Computed values

We ran PBE+U on La4NiMn2O10 (I4/mmm, #139) and found that its ΔH_f is -3.0 eV/atom.
When MgCuSe2 (P3m1, #156) (sheared by +4.5% between the [11-20] and [0001] axes) is calculated with DFT (PBE), the DOS at the Fermi level is 0.610 states/eV per atom, the mean Fermi velocity ⟨v_F⟩ is 3.204 10⁵ m/s, the E_strained − E_unstrained is 1.105 meV atom⁻¹ and the shear component of the stress tensor is 0.333 GPa.
When SrTiO3 (strontium titanium oxide) (R3m, #160) is calculated with PET-OMAD-S (machine-learned potential) (remark: doubtful: the cell is unstable against strain in DFT), the bulk elastic modulus is 144 GPa. In experiments on SrTiO3 (perovskite, Pm-3m), the bulk modulus is 178.7 GPa (isothermal).
When VMoSe3Te (P3m1) is calculated with DFT-LDA, the average DOS within approximately ±0.4 eV of the Fermi level is 0.368 states/eV per atom, the degree of spin polarisation around E_F is -20.02 % and the largest on-site spin moment is 0.769 μ_B.
We ran HSE06@PBE on HgZnSn2O6 (R3) (+2.4% biaxial strain in the (0001) plane, other dimensions held) and found that its calculated bandgap energy is 1.7 eV.
When In2GaAl2Sb5 (Cm, #8) is calculated with mBJ, the direction-averaged hole mass m_h (harmonic mean) is 0.132 m0.
We ran r2SCAN meta-GGA on In2AlAs3 (P3m1) (on the lattice of In2AlSb3) and found that its frequency of the lowest Γ-point optical mode (negative values denote imaginary frequencies) is 30.75 1/cm.
When NbTiMoN3 (Amm2, #38) (+1.6% biaxial strain parallel to (001), zero out-of-plane strain) is calculated with r2SCAN meta-GGA, the average DOS within approximately ±0.2 eV of the Fermi level is 0.090 states/eV per atom, the E_strained − E_unstrained is 12.95 meV atom⁻¹ and the half-trace of the in-plane stress tensor (compression negative) is 12.71 GPa.